Computed values

- gas-phase dissociative electron attachment e⁻ + AlCl2(StBu) → AlCl(StBu) + Cl⁻: PBE0-D3(BJ)//ωB97X-D3(BJ) (remark: not checked against measurements) thermodynamic threshold (T = 0 K) 1.33 eV
- organosilicate glass (SiCOH) with two methyl groups to three Si (modelled as Si27C18O45H54), reaction Si-CH3 + H2 → Si-H + CH4 of one molecule with one Si-CH3 bond, at one 1.84 Å bond picked for a low transition state, with the attacked Si bonded to 3 O and 1 C, and the leaving C to 3 H and 1 Si at angles of 110°, 111° and 112° to the bond, in the product: r²SCAN+rVV10 (remark: the glass is a bond-switching model) distance of the molecule's attacking hydrogen atom from the attacked silicon atom 1.47 angstrom
- InGaZnO₄ (amorphous), Ga atom (bonded to 4 O; 2.46 Å from the defect) at interstitial H (charge -1; as a hydroxyl; nearest metals Ga at 2.5 Å, Ga at 2.7 Å, In at 2.8 Å, Ga at 3.2 Å and Zn at 3.2 Å): DFT (r2SCAN) (remark: not checked against measurements; a learned potential made the glass; it may ionize in a larger cell; metals trap two of the electrons, and in HSE06 such forms are almost never as stable as charge +1; includes a lasting rearrangement of the glass; without the cell's charged background, about 0.2 eV higher per unit of positive charge; with the core hole its sign may differ) initial-state Ga 1s binding energy relative to the average for gallium in the defect-free film 0.16 eV, initial-state ΔBE(Ga 1s) vs. the same atom without the defect 0.18 eV
- the reaction BOC(CH3)(CHC(CH3)(O))* → acac* + B* on Ir(111), acac: acetylacetonate: rev-vdW-DF2 length of the breaking B-O bond in the transition state 2.11 angstrom, abs(ν_imag) at the TS, rigid slab 95 cm⁻¹, net Bader charge of the adsorbate at the transition state 0.18 e, ZPVE correction to the forward barrier height -0.04 eV